Calculated properties

- ruthenium [#194], 6-atom triangular ruthenium adislands on the (0001) face, non-reconstructed, each a single atomic layer continuing the substrate stacking, 6×6 surface unit cell, one A-step terminated (square microfacets), one B-step terminated (triangular microfacets): r²SCAN+rVV10 on rescaled PBEsol geometries (remark: not checked against measurements; includes the corners and the periodic images) energy difference between A-step and B-step islands (E_A − E_B) 876 meV, energy of the A-step island relative to the B-step island, per interatomic spacing along the perimeter 84.3 meV